Simulation summary

[optB88-vdW//rev-vdW-DF2] the reaction Ru(CH2CHCHCH2)(PhEt)* → Ru(cyclo[C(CHCH3)CHCHCHCHCH])(CH2CHCHCH2)* + H* on Ru(0001), PhEt: ethylbenzene (remark: the same calculation in rev-vdW-DF2 missed its lab check): transition-state energy relative to the adsorbed reactant = 0.52 eV, TS energy vs. gas-phase reactant = -2.74 eV
[RPBE//rev-vdW-DF2] elementary step MoHBr3* + * → MoBr3* + H* on Mo(110) (remark: the path may rise further; only an estimate, as no saddle converged; a reactant or product has no intact minimum; further bonds break past the saddle): transition-state energy relative to the adsorbed reactant = 0.03 eV